compound, space group, system, theory, remark, electronic density of states near the Fermi level (within about 0.2 eV) [states/eV per atom]
Ce1 Hf3 Si4, Pm, -0.5% uniaxial strain along [100], PBEsol, doubtful, 0.654
Ba2 Bi1, I4/mmm, -, PBE, -, 0.612